Simulation summary

crystal & space group & system & theory & remark & m$_e$* [mₑ] \\
\hline
4H-gallium(II) selenide & - & atomically thin sheet, 3 layers & PBE+D3(BJ) & - & 0.13 \\
PbSnGe$_2$Se$_4$ & Pm & - & r2SCAN+rVV10 & doubtful & 0.25 \\